Simulation summary

Crystal	Case	Functional	Remark	Core-level C 1s binding energy (from the vacuum level of the adsorbate-free surface, calibrated to one measured line) [eV]
OH-terminated α-cristobalite SiO2(101) bearing 4.9 single Si–OH groups per square nanometer	C atom (in a molecule with no bond to the surface; bonded to 3 H and C; one of 4 alike) of intact adsorbed Ni(acac)2, coverage 0.61 per nm²	r2SCAN ΔSCF on r2SCAN+rVV10 geometries	its lab check passed, but had no case like this	290.78
hydroxyl-covered (0001) face of alpha-Al2O3 bearing 15.3 bridged OH groups per square nanometre	C atom (in a molecule with no bond to the surface; bonded to 2 C and S) of intact adsorbed PhSH, coverage 0.73 per nm²	PBEsol ΔSCF on r2SCAN+rVV10 geometries	its lab check passed, but had no case like this	290.11
bare non-crystalline HfO2	C atom (in C5H7O2; bonded to 3 H and C; one of 2 alike) of reacted acetylacetone (enol) (split into C5H7O2 (on Hf) and H (on O)), coverage 0.84 per nm²	HSE06 ΔSCF on r2SCAN+rVV10 geometries	its lab check passed, but had no case like this; one small patch, and a learned potential made the glass; other products may be lower	291.08